an isolated pair of neutral S and Se atoms, lowest electronic state found, positive if the Se end is positive
functional: scalar-relativistic r²SCAN
dipole moment μ at an interatomic distance of 0.5 Å: -1.62 D
dipole moment μ at an interatomic distance of 0.6 Å: 0.07 D
dipole moment μ at an interatomic distance of 0.7 Å: 0.36 D
dipole moment μ at an interatomic distance of 0.8 Å: 0.54 D
dipole moment μ at an interatomic distance of 0.9 Å: 0.47 D
dipole moment μ at an interatomic distance of 1 Å: 0.29 D

gaseous PbBr3
functional: PBE0-D3(BJ)
magnitude of the dipole moment: 2.05 D
highest occupied molecular orbital eigenvalue, ε_HOMO: -7.75 eV
theoretical E_LUMO − E_HOMO: 2.06 eV
E_ZPVE: 4.4 kJ/mol
standard entropy S° at 298 K: 389 J/(mol K)
calculated harmonic wavenumber of the strongest IR absorption band: 204 cm^-1

isolated neutral O–La atom pair, lowest state found, positive when the dipole vector (− to +) points toward La
functional: scalar-relativistic r²SCAN
dipole moment μ at an interatomic distance of 0.6 Å: 3.62 D
dipole moment μ at an interatomic distance of 0.7 Å: 3.89 D
dipole moment μ at an interatomic distance of 0.8 Å: 3.08 D
dipole moment μ at an interatomic distance of 0.9 Å: -1.58 D
dipole moment μ at an interatomic distance of 1 Å: -2.65 D
dipole moment μ at an interatomic distance of 1.1 Å: -2.83 D

gaseous Sc(MeCp)3, name: tris(methylcyclopentadienyl)scandium
functional: ωB97M-V without VV10//ωB97X-D3(BJ)
magnitude of the dipole moment: 0.76 D